First-principles data

When an extra F atom in amorphous Ru72B28 (in one cell, at the most stable site, with nearby atoms Ru 2.16, Ru 2.23, Ru 2.31, Ru 2.37, Ru 2.58 Å away) is calculated with r²SCAN (remark: a most stable site has a host atom moved to another place, and a lower one may have been missed; a learned potential made the glass), the vibrational frequency of F in the fixed host (lowest of three modes) is 213 cm⁻¹, the vibrational frequency of F in the fixed host (middle of three modes) is 236 cm⁻¹ and the vibrational frequency of F in the fixed host (highest of three modes) is 302 cm⁻¹.
We ran rev-vdW-DF2 on the transition state for diffusion of F into the Si-terminated TaSi2(10-12) surface (the most weakly bound atom of an adsorbed layer of 4.9 F atoms/nm² (5 per cell), with the others left on the surface, between its most stable site up to 2.15 Å deep and that 2.15 to 4.3 Å deep) (remark: rough, as the saddle is mainly a motion of other atoms; the saddle leads to a state with a displaced host atom) and found that its vibrational frequency of F in the fixed host (lower of two modes across the path) is 268 cm⁻¹ and its vibrational frequency of F in the fixed host (higher of two modes across the path) is 285 cm⁻¹.
We ran r²SCAN on a single F atom inserted into amorphous Ta50Si20N30 (in one cell, at the highest saddle of the easiest endless path, with nearby atoms Ta 2.02, Ta 2.27, N 2.36 Å away) (remark: a learned potential made the glass; no mode is imaginary here, as the unstable one also moves the host) and found that its vibrational frequency of F in the fixed host (lowest of three modes) is 86 cm⁻¹, its vibrational frequency of F in the fixed host (middle of three modes) is 281 cm⁻¹ and its vibrational frequency of F in the fixed host (highest of three modes) is 496 cm⁻¹.
When atomic F on the Si-terminated hexagonal MoSi2(10-11) surface (the most weakly bound atom of an adsorbed layer of 9.8 F atoms/nm² (7 per cell), with the others left on the surface, most stable site) is calculated with rev-vdW-DF2 (remark: metastable, as a structure with a displaced host atom lies lower), the vibrational frequency of F in the fixed host (lowest of three modes) is 98 cm⁻¹, the vibrational frequency of F in the fixed host (middle of three modes) is 151 cm⁻¹ and the vibrational frequency of F in the fixed host (highest of three modes) is 595 cm⁻¹.
When the F in-diffusion saddle point for the Sc termination of ScSi(010) (axes c < a < b, the most weakly bound atom of an adsorbed layer of 5.2 F atoms/nm² (3 per cell), with the others left on the surface, between its most stable site on the surface and that up to 2.15 Å deep) is calculated with rev-vdW-DF2 (remark: the saddle leads to a state with another adatom moved), the vibrational frequency of F in the fixed host (lower of two modes across the path) is 257 cm⁻¹ and the vibrational frequency of F in the fixed host (higher of two modes across the path) is 389 cm⁻¹.
We ran rev-vdW-DF2 on the transition state for diffusion of F into the Ru/Si-terminated CsCl-type RuSi(110) surface (the most weakly bound atom of an adsorbed layer of 9.6 F atoms/nm² (7 per cell), with the others left on the surface, between its most stable site up to 2.15 Å deep and that 2.15 to 4.3 Å deep) (remark: the saddle leads to a state with a displaced host atom) and found that its vibrational frequency of F in the fixed host (lower of two modes across the path) is 296 cm⁻¹ and its vibrational frequency of F in the fixed host (higher of two modes across the path) is 559 cm⁻¹.